Within MS0, Ba2Lu2CuAgS6 [Amm2, No. 38] (remark: doubtful: it includes the strain energy of another functional's geometry) is found to have a BaLuCuS3–BaLuAgS3 mixing energy (Cmcm endmembers as reference) of 1.188 meV atom⁻¹.